DFT results

Formula, System, Method, Smallest-magnitude principal value of the ¹⁷O hyperfine tensor [MHz], Oxygen-17 hyperfine interaction tensor eigenvalue with the middle absolute value [MHz], ¹⁷O principal hyperfine coupling constant (largest in magnitude) [MHz], Core contribution to the ¹⁷O Fermi contact term [MHz]
corundum (Al2O3), "Au at the Al position (AuAl), charge -1, spin 1/2, about C1 symmetry, nucleus: O with 3 Al at 1.80 to 1.94 Å and 1 Au at 2.05 Å, 2.05 Å from the atom with the most spin", HSE06, -27.2, -27.4, -89.6, 16.6